[PBE0-D3(BJ)] the gas-phase reaction InH2(vinyl) → InH3 + C2H2 (remark: not checked against measurements): reaction enthalpy at 298 K = 176.4 kJ/mol, reaction entropy at 298 K and 1 bar = 119 J/(mol K)
[r²SCAN-D4//ωB97X-D3(BJ)] gas-phase ligand-exchange reaction SiH2Cl2 + Al(CH3)3 → SiHCl2CH3 + AlH(CH3)2 (remark: not checked against measurements): reaction enthalpy at 298 K = -14.9 kJ/mol
[r²SCAN-D4//ωB97X-D3(BJ)] silyl-transfer reaction TiCl4 + Si2Cl6 → Ti(SiCl3)Cl3 + SiCl4 in the gas phase (remark: not checked against measurements): reaction enthalpy at 298 K = 78.2 kJ/mol
[PBE0-D3(BJ)//ωB97X-D3(BJ)] gas-phase reaction MoOF4 + B(OH)(OSiH3)2 → Mo(OB(OSiH3)2)(OH)F4, second reactant: a molecular model of boron's hydroxyl; surface modeled: silica (remark: not checked against measurements): reaction enthalpy at 298 K = 28.2 kJ/mol
[CCSD(T)//ωB97X-D3(BJ)] abstraction reaction GeH4 + Cl → GeH3 + HCl in the gas phase: reaction enthalpy at 298 K = -67.2 kJ/mol
[PBE0-D3(BJ)] the gas-phase reaction SiI3N(C(CH3)(NCH(CH3)2))(CH(CH3)2) → CH3CH(CH3)NC(CH3)NC(CH3)CH3 + SiHI3 (remark: not checked against measurements): reaction enthalpy at 298 K = 180.7 kJ/mol, reaction entropy at 298 K and 1 bar = 213 J/(mol K)
[RPBE//PBE0-D3(BJ)] gas-phase reaction cyclo[CH(SiCl3)CHCHCHCH] → cyclo[C(SiCl3)CHCHCHCH] + H (remark: not checked against measurements): reaction enthalpy at 298 K = 313.7 kJ/mol
[RPBE//PBE0-D3(BJ)] gas-phase reaction Al(EtCp)I2 → AlI2 + EtCp (remark: not checked against measurements): reaction enthalpy at 298 K = 236.6 kJ/mol
[RPBE//PBE0-D3(BJ)] the gas-phase reaction cyclo[C(CH2)CHCHCHCH] → cyclo[C(CH)CHCHCHCH] + H: reaction enthalpy at 298 K = 440.4 kJ/mol
[PW6B95-D3(BJ)//ωB97X-D3(BJ)] silyl-transfer reaction NbCl5 + SiH4 → Nb(SiH3)Cl4 + HCl in the gas phase (remark: not checked against measurements): reaction enthalpy at 298 K = 91.0 kJ/mol
[PBE0-D3(BJ)] gas-phase reaction Al(acac)3 + NH3 → Al(NH2)(acac)2 + Hacac, acac: acetylacetonato (remark: not checked against measurements): reaction enthalpy at 298 K = 124.8 kJ/mol, reaction entropy at 298 K and 1 bar = 68 J/(mol K)
[PBE0-D3(BJ)] the gas-phase reaction CH3CHNH → CH2CHNH + H (remark: not checked against measurements): reaction enthalpy at 298 K = 367.3 kJ/mol, reaction entropy at 298 K and 1 bar = 112 J/(mol K)
[ωB97M(2)//PBE0-D3(BJ)] the gas-phase reaction AlH3(NEtMe2) → AlH(NEtMe2) + H2 (remark: not checked against measurements): reaction enthalpy at 298 K = 184.5 kJ/mol
[ωB97M-V//PBE0-D3(BJ)] gas-phase reaction Co(MeCp)(CO)2 + NH3 → Co(NH2)(CO)2 + MeCpH (remark: not checked against measurements; unsure, as CCSD(T) disagrees; a ground state's spin is unsure): reaction enthalpy at 298 K = 172.3 kJ/mol, Gibbs energy of reaction at 298 K and 1 bar = 151 kJ/mol, Gibbs energy of reaction at 500 K and 1 bar = 136 kJ/mol, Gibbs energy of reaction at 700 K and 1 bar = 120 kJ/mol
[ωB97M-V//PBE0-D3(BJ)] gas-phase reaction As(NMe2)3 + H2O → As(NMe2)2(OH) + HNMe2 (remark: not checked against measurements): reaction enthalpy at 298 K = -18.7 kJ/mol, Gibbs energy of reaction at 298 K and 1 bar = -28 kJ/mol, Gibbs energy of reaction at 500 K and 1 bar = -35 kJ/mol, Gibbs energy of reaction at 700 K and 1 bar = -42 kJ/mol
[ωB97M-V//PBE0-D3(BJ)] gas-phase reaction RhF4 → RhF3 + F (remark: not checked against measurements; unsure, as CCSD(T) disagrees): reaction enthalpy at 298 K = 251.4 kJ/mol
[ωB97M-V//PBE0-D3(BJ)] the gas-phase reaction Si(iBu)Cl3 → SiHCl3 + Me2C=CH2 (remark: not checked against measurements): reaction enthalpy at 298 K = 128.0 kJ/mol, Gibbs energy of reaction at 298 K and 1 bar = 79 kJ/mol, Gibbs energy of reaction at 500 K and 1 bar = 43 kJ/mol, Gibbs energy of reaction at 700 K and 1 bar = 8 kJ/mol
[ωB97M-V//PBE0-D3(BJ)] gas-phase reaction GeBr4 + H2O → GeBr3(OH) + HBr (remark: not checked against measurements): reaction enthalpy at 298 K = 35.1 kJ/mol, Gibbs energy of reaction at 298 K and 1 bar = 28 kJ/mol, Gibbs energy of reaction at 500 K and 1 bar = 22 kJ/mol, Gibbs energy of reaction at 700 K and 1 bar = 16 kJ/mol
[ωB97M-V//ωB97X-D3(BJ)] the gas-phase oxidative addition Ru(CH3)Cp(CO) + SiH2Cl2 → RuH(SiHCl2)(CH3)Cp(CO) (remark: this method missed its lab check on transition metals' reaction enthalpies; the bond is only partly broken in the product): reaction enthalpy at 298 K = -176.3 kJ/mol, Gibbs energy of reaction at 100 °C and 1 bar = -102.9 kJ/mol, Gibbs energy of reaction at 200 °C and 1 bar = -82.7 kJ/mol, Gibbs energy of reaction at 300 °C and 1 bar = -62.6 kJ/mol, Gibbs energy of reaction at 400 °C and 1 bar = -42.6 kJ/mol
[PW6B95-D3(BJ)//ωB97X-D3(BJ)] the gas-phase protolysis SiF4 + HCOOH → SiF3OCHO + HF: reaction enthalpy at 298 K = 56.6 kJ/mol
[optB88-vdW//PBE0-D3(BJ)] gas-phase reaction CH3CHNH → CH3CHN + H: reaction enthalpy at 298 K = 368.7 kJ/mol
[PBE0-D3(BJ)] gas-phase reaction PH2(tBu) + NH3 → PH(tBu)(NH2) + H2 (remark: not checked against measurements): reaction enthalpy at 298 K = 22.8 kJ/mol, reaction entropy at 298 K and 1 bar = -29 J/(mol K)
[ωB97M-V//PBE0-D3(BJ)] the gas-phase reaction LaEt3 + NH3 → LaEt2(NH2) + C2H6 (remark: not checked against measurements): reaction enthalpy at 298 K = -111.8 kJ/mol, Gibbs energy of reaction at 298 K and 1 bar = -117 kJ/mol, Gibbs energy of reaction at 500 K and 1 bar = -121 kJ/mol, Gibbs energy of reaction at 700 K and 1 bar = -125 kJ/mol
[CCSD(T)//ωB97X-D3(BJ)] gas-phase ligand-exchange reaction HfF4 + Al(CH3)3 → Hf(CH3)F3 + Al(CH3)2F (remark: not checked against measurements): reaction enthalpy at 298 K = 8.8 kJ/mol
[rev-vdW-DF2//PBE0-D3(BJ)] gas-phase reaction Sc(N(CH3)2)3 → ScH(N(CH3)2)2 + CH3NCH2 (remark: not checked against measurements): reaction enthalpy at 298 K = 185.5 kJ/mol
[ωB97M(2)//PBE0-D3(BJ)] the gas-phase reaction Rh(cod)Cp → RhCp + cod, cod: 1,5-cyclooctadiene (remark: not checked against measurements): reaction enthalpy at 298 K = 398.8 kJ/mol
[r²SCAN-D4//ωB97X-D3(BJ)] gas-phase protolysis Pt(CH3)2(cod) + HCl → Pt(CH3)(cod)Cl + CH4, cod: 1,5-cyclooctadiene (remark: the same calculation in ωB97M-V missed its lab check on transition metals' reaction enthalpies): reaction enthalpy at 298 K = -126.7 kJ/mol
[CCSD(T)//ωB97X-D3(BJ)] the gas-phase reaction Al(CH3CH(CH3)O)(CH3)2 + SiH(OSiH3)3 → AlH(CH3CH(CH3)O)(CH3) + Si(CH3)(OSiH3)3, second reactant: a molecular model of a hydride; surface modeled: silica (remark: not checked against measurements): reaction enthalpy at 298 K = -12.1 kJ/mol
[r²SCAN-D4//PBE0-D3(BJ)] gas-phase reaction CH3CH2CHCH2 → CH2CHCH2 + CH3: reaction enthalpy at 298 K = 271.9 kJ/mol
[PBE0-D3(BJ)//ωB97X-D3(BJ)] gas-phase ligand-exchange reaction Ga(CH3)3 + Zn(C2H5)2 → Ga(C2H5)(CH3)2 + Zn(C2H5)(CH3) (remark: not checked against measurements): reaction enthalpy at 298 K = -5.9 kJ/mol
[optB88-vdW//PBE0-D3(BJ)] gas-phase reaction CH2NCCH → CHCNCH + H: reaction enthalpy at 298 K = 400.0 kJ/mol
[PBE0-D3(BJ)] gas-phase reaction PH2(OtBu) → PH2(OH) + Me2C=CH2 (remark: not checked against measurements): reaction enthalpy at 298 K = 71.9 kJ/mol, reaction entropy at 298 K and 1 bar = 177 J/(mol K)